DFT results

The etch step H(g) → H (on the site's neighbour Si), with the surface's Ge-Si parted (the first reaction of H• near the Si-Si back bond of (*GeF)(*Si)2SiF) on Si0.5Ge0.5(100)(2×1) with two F per dimer (one on each atom) (near the site: one Si that starts bonded to Si at 2.35, Ge at 2.40, Ge at 2.40 and Ge at 2.40 Å, 1.22 nm² cell) was studied in r2SCAN+rVV10 (remark: not checked against measurements; one random arrangement of the alloy), where its reaction energy (from the separated reactants to the product) equals -1.25 eV.

Interstitial C next to interstitial N in 4H-SiC (space group P63mc) (in its lowest form at each charge) was studied in DD-r2SCAN (remark: not checked against measurements), where its transition level above valence band (+1/-1) equals 2.77 eV, its pressure coefficient of the transition level's height above the valence band (+1/-1) equals 4 meV/GPa and its pressure coefficient of the transition level's depth below the conduction band (+1/-1) equals -1 meV/GPa.

Within hybrid DFT (HSE06), substitutional carbon on the silicon site next to a nitrogen-site vacancy in β-silicon nitride (space group P63/m) (nitrogen site having 3 silicon neighbours, mean distance 1.74 Å, excess of spin-up over spin-down worth 1 μB at charge 0 and 0 μB at charge -1, charge 0 relaxed to a metastable form) (remark: such barriers missed their lab check, and real ones can be far lower) is found to have a classical capture barrier from the configuration-coordinate curves (electron capture at charge 0) of 0.63 eV, a Marcus capture barrier (electron capture at charge 0) of 0.31 eV, a classical capture barrier from the configuration-coordinate curves (hole capture at charge -1) of 1.59 eV and a Marcus capture barrier (hole capture at charge -1) of 1.40 eV.

Within DD-RSH-CAM, substitutional magnesium on the aluminum site in aluminum nitride is found to have a distance from the Mg atom to its nearest neighbour, N (charge +1) of 1.96 Å and a displacement of the Mg atom from the lattice site (charge +1) of 0.12 Å.